Simulation summary

Task: estimate the HSE06+D3(BJ) result for Sb2Se2Te (R-3m, rhombohedral).
Answer: computed largest energy gap near the Fermi level 0.529 eV and computed highest occupied to lowest unoccupied eigenvalue gap 0.529 eV